At the r2SCAN+rVV10 level, the reaction O(surface) + 1/2 S2(g) → S(surface) + 1/2 O2(g) on initially bare rutile TiO2(110), after replacing 1.7 O per nm² by S (1.15 nm² cell) (remark: not checked against measurements; sensitive to the slab's thickness) shows a mean differential reaction energy over the range from zero to this coverage of 2.35 eV.